| crystal | symmetry | case | functional | substitution energy [eV] |
|---|---|---|---|---|
| CsLiCdTe2 | I-4m2 | rubidium atom occupying a cesium lattice site (Rb(Cs)), substitution level 1/9 | SevenNet-l3i5 (machine-learned potential) | 0.1 |